DFT results

Q: What does r2SCAN give for hexagonal beryllia (#186) (wurtzite, uniaxial tension along [2-1-10], all other stress components relaxed)?
A: The d(Be–O) of the most stretched bond at tensile strain ε = 0% is 1.645 Å, the d(Be–O) of the most stretched bond at tensile strain ε = 1% is 1.652 Å, the d(Be–O) of the most stretched bond at tensile strain ε = 2.5% is 1.663 Å, the d(Be–O) of the most stretched bond at tensile strain ε = 5% is 1.682 Å, the d(Be–O) of the most stretched bond at tensile strain ε = 7.5% is 1.703 Å and the d(Be–O) of the most stretched bond at tensile strain ε = 10% is 1.725 Å.